Calculated properties

With PBEsol ΔSCF on r2SCAN geometries, we obtain for Al on Zr's site next to C on O's site in monoclinic ZrO2 (P21/c) (charge +3, on the O site with 3 Zr at 2.05 to 2.16 Å, atom: C with 2 O at 1.27 to 1.32 Å and 1 Al at 1.94 Å, part of the defect) (remark: such values missed their lab check; less sure, as charge may have moved towards the hole) a C 1s core-level binding energy shift relative to interstitial C in charge state +4 of -3.23 eV.
Calculations on gaseous Mo(EtCp)(CO)2(NO) (name: dicarbonyl(ethylcyclopentadienyl)(nitrosyl)molybdenum) with binary-encounter-Bethe (BEB) theory on G0W0 levels//ωB97X-D3(BJ) (remark: not checked against measurements) yield a 8 eV total electron ionisation (EI) cross-section of 0.0641 Å², a 10 eV total electron ionisation (EI) cross-section of 1.09 Å², a 12 eV total electron ionisation (EI) cross-section of 2.60 Å², a 15 eV total electron ionisation (EI) cross-section of 5.30 Å², a 20 eV total electron ionisation (EI) cross-section of 11.9 Å² and a 30 eV total electron ionisation (EI) cross-section of 21.8 Å².